Computed values

## tetragonal Ca2HfRuO6 [I4/m]
DFT-LDA results
remark: doubtful: it includes the strain energy of another functional's geometry
formation energy: -3.04 eV/atom

## cubic Co3NiSi8 [Pm-3m], -4.5% biaxial strain in the (110) plane, other dimensions held
DFT (PBE) results
mean distance to the nearest neighbour: 2.235 Å
shortest distance from Co to its first shell of neighbours: 2.233 Å
longest distance from Co to its first shell of neighbours: 2.269 Å

## monoclinic In2GaYN4 [Pm], at 3 GPa
DFT (PBEsol) results
volume: 14.6 Å³/atom

## K2ZrWO6 [P4/mmm]
DFT (r2SCAN) results
lattice constant a: 4.034 Å
lattice constant c: 8.187 Å
density: 5.600 g/cm³
mean distance to the nearest neighbour: 2.132 Å
shortest distance from K to its first shell of neighbours: 2.824 Å
longest distance from K to its first shell of neighbours: 2.924 Å